DFT results

NiAs-type magnesium telluride (space group P63/mmc), biaxial ε_∥ = +1.5%, (0001) plane by HSE06 → calculated energy band gap 1.35 eV [measured: unstrained MgTe (phase not stated): band gap = 3.49 eV]
SnGeTi2O6 (space group Pm) by HSE03 (remark: doubtful: it includes the strain energy of another functional's geometry) → SnTiO3–GeTiO3 mixing energy (P21/m endmembers as reference) 5.004 meV/atom